DFT results

| Formula | Symmetry | Case | Functional | Remark | Result | measured |
|---|---|---|---|---|---|---|
| Fe2O3 | C2/m | - | r2SCAN+U+rVV10 | - | largest site-resolved magnetic moment 3.90 μB; net magnetization 0.00 T; min(E_non-FM) − E_FM -261 meV per magnetic atom | Fe2O3 (hematite, R-3c): ordered moment 4.9 μB (for Fe, bulk); Fe2O3 (γ, maghemite, spinel, Fd-3m): saturation magnetisation 0.503 T (298 K, approximate, bulk value) |
| NaTmZrSe4 | P2/c | - | r2SCAN+rVV10 | - | E_form -1.78 eV per atom | - |
| Sr21Gd2O24 | P2/m | elements: metals | r²SCAN | - | energy cost of the most favourable interchange of two atoms of different species 0.13 eV | - |
| CaLu2Rh2GeSi2(010) surface | Cmcm | - | r²SCAN | - | surface energy per unit area 0.72 J m-2 | - |
| Fe5Co6Ga | Immm | - | r²SCAN | - | largest site-resolved magnetic moment 3.09 μB; net magnetization 2.10 T; magnitude of the spin polarization at the Fermi level 56 %; min(E_non-FM) − E_FM 198 meV per magnetic atom | - |
| HfNb3Se2 | C2/m | - | r2SCAN+rVV10 | - | bulk modulus K 121 GPa | - |
| Mg6Zr2C | P-3m1 | (0001) surface | BEEF-vdW, on RPBE's structures | - | E_ads(N) from BEEF-vdW -0.71 eV | - |
| In9Se8 | R-3m | - | r2SCAN+rVV10 | - | crystallographic density D_x 5.17 g/cm³; decomposition energy ΔE_d (compound minus competing phases) 79 meV per atom; energy of cohesion 3.21 eV per atom; electronic DOS g(E_F) 0.23 per eV per atom | - |
| Ba2NbO4 | I4/mmm | - | r2SCAN+rVV10 | - | magnetization M 0.00 Bohr magnetons per atom | - |
| Mn3In3TiSbO12 | R3 | - | r2SCAN+U | - | min(E_non-FM) − E_FM -14 meV per magnetic atom | - |
| Y8W11O46 | P2 | - | r2SCAN+U | the magnetic order is undecided | largest site-resolved magnetic moment 0.84 μB; net magnetization 0.03 T; min(E_non-FM) − E_FM 0.0 meV per magnetic atom | - |
| KNa2CaPd6B2 | P6/mmm | - | r²SCAN | - | E_form -0.38 eV per atom | - |